Within r2SCAN, the (001) surface of orthorhombic CoPSe (#61) (terminated by Se over Co, from the bulk band edges) is found to have an electron affinity χ of 4.42 eV.